MnFe3B4 (space group Pmm2), Ru_Fe (site 3 of 3), 1 of 12 replaced by HSE06 (remark: doubtful: it includes the strain energy of another functional's geometry) => energy of substitution -0.70 eV
BaAgSbSe3 (space group P2_1/m), Pb_Sb, 1 of 4 replaced by r2SCAN+SOC (remark: doubtful: it includes the strain energy of another functional's geometry) => energy of substitution -0.24 eV
rock-salt tantalum monocarbide, Y_Ta, 1 of 16 replaced by PBEsol (remark: doubtful) => energy of substitution 0.91 eV
L12 TiCo3 (space group Pm-3m), Pt_Co, 1 of 24 replaced by PBEsol => energy of substitution -0.88 eV
YPt2Ge2 (space group Cmme), Zn_Ge (4-fold site), 1 of 12 replaced by PBEsol => energy of substitution 0.00 eV
FeAl6Ge2 (space group P31m), As_Ge, 1 of 12 replaced by MACE-MPA-0 (machine-learned potential) => energy of substitution -0.47 eV
chalcopyrite CuBS2, Al_B, 1 of 10 replaced by r2SCAN+D3(BJ) => energy of substitution -1.55 eV
LaY4In5 (space group P4/mmm), Zr_Y (site 1 of 2), 1 of 16 replaced by r²SCAN => energy of substitution 0.92 eV